Computed values

We ran r2SCAN ΔSCF on r2SCAN+rVV10 geometries on an O atom (bonded to H and C, and to Hf of the surface; accepting an H bond from N, donating an H bond to O) of intact adsorbed EtOH on aminated monoclinic HfO2(001), with 3.8 bridging NH2 and 3.8 bridging OH per nm² (coverage 0.95 per nm²) (remark: not checked against measurements; the surface is metastable, as it has a lower form) and found that its core-level O 1s binding-energy shift (relative to O bonded to H and C in gaseous EtOH) is -0.83 eV, its initial-state part of the O 1s shift (relative to O bonded to H and C in gaseous EtOH) is 1.17 eV and its final-state (screening) part of the O 1s shift (relative to O bonded to H and C in gaseous EtOH) is -2.00 eV.
We ran r2SCAN+rVV10 on polar orthorhombic (Pca21) Hf0.5Zr0.5O2 with La on 6.25% of the cation sites and Ta on 6.25% of the cation sites ((001) epitaxial film, biaxial strain of +2%, alloy modelled by one Hf14Zr14La2Ta2O64 SQS, spatially uniform switching where the spacer layers turn polar and the polar layers turn into spacers) (remark: not checked against measurements; the path passes a structure below both polar states) and found that its switching barrier is 11.3 meV per formula unit.
When a Ga atom (bonded to 1 H at 1.84 Å and 4 N at 1.97 to 2.04 Å; bonded to the added H; 4.2 Å into the Al0.25Ga0.75N from the interface at the Ga face (0001) of GaN) at interstitial H (charge -1; 4.8 Å into the Al0.25Ga0.75N from the interface at the Ga face (0001) of GaN) in a stack of pseudomorphic Al0.25Ga0.75N layer on a GaN(0001) substrate is calculated with HSE06 ΔSCF (remark: atoms' shifts narrowly missed their lab check; one small model of the interface; the alloy is an ordered stand-in; includes this model's interface dipole), the core-level Ga 2p binding-energy shift (relative to the mean line inside the GaN without the defect) is -0.59 eV.
We ran PBE0-D3(BJ) on r2SCAN+rVV10 geometries on the reaction Hf-O + H2 → Hf-H + H-O of one molecule with one Hf-O bond in non-crystalline Hf2Si2O5N2 (at one 2.11 Å bond picked for a low product, with the attacked Hf bonded to 4 O and 2 N, and the leaving O to 3 Hf at angles of 91° and 122° to the bond) (remark: a learned potential made the glass) and found that its calculated gap of the cell at Γ (before the molecule comes) is 4.85 eV, its calculated gap of the cell at Γ (with the molecule beside it, before it reacts) is 4.95 eV, its calculated gap of the cell at Γ (at the transition state) is 4.97 eV and its calculated gap of the cell at Γ (in the product) is 4.91 eV.